Calculated properties

## amorphous InGaZnO4, Zn atom (bonded to 4 O; 3.76 Å from the defect) at an O vacancy holding one H (charge +1; as H on metal; the missing O was bonded to 3 In and 1 Zn; nearest metals Zn at 1.8 Å, In at 2.1 Å, In at 2.4 Å, In at 2.5 Å and Ga at 3.6 Å)
HSE06 on r²SCAN geometries results
remark: such values missed their lab check; a learned potential made the glass
⁶⁷Zn NQCC (C_Q): 18.6 MHz

## amorphous oxide with a metal composition of In:Ga:Zn = 5:1:6, Zn atom (bonded to 5 O; 3.56 Å from the defect) at interstitial H (charge +1; as a hydroxyl; nearest metals In at 2.5 Å, In at 2.7 Å, In at 2.7 Å, Zn at 2.8 Å and Zn at 3.0 Å)
HSE06 on r²SCAN geometries results
remark: such values missed their lab check; a learned potential made the glass
⁶⁷Zn NQCC (C_Q): 14.5 MHz